PBE run on Ga2AlPAs2 (Imm2), (010) surface, 6.0 Å film finished: γ_surf = 0.70 J m-2